compound  case  functional  remark  thermodynamic charge transition level ε(+1/0) referenced to the In0.5Ga0.5As valence band maximum [eV]
regular As-As bond with added 2 H near the interface of Al2O3 on As-terminated In0.5Ga0.5As(001)  in In0.5Ga0.5As, 1.2 Å from the lower As-terminated In0.5Ga0.5As(001)/Al2O3 interface (no. 2)  TASK  one site in one model; one charge is only metastable; the same calculation in HSE06 missed its lab check  -0.71